a Rb₂SiH₅F(100) slab (space group No. 107) (d_slab = 5.7 Å) was studied in HSEsol, where its calculated band gap equals 3.54 eV.
Within HSE06, the (0001) surface of RhPd2In6 (space group P-3m1) (10.8 Å film) is found to have a calculated band gap of 0.00 eV.
a Sn₅S₆(010) slab (space group No. 12) (d_slab = 11.2 Å) was studied in HSE06, where its calculated band gap equals 1.16 eV.
Within HISS, an AuTa₅(100) slab (space group No. 65) (d_slab = 6.9 Å) is found to have a calculated band gap of 0.00 eV.